formula  symmetry  case  theory  CBM depth below vacuum [eV]
(111̄) C₂H₈Cl₂CuN₄ surface  C2/c  outermost layer 3 N, subsurface H₂N, from the bulk band edges  HSE  4.3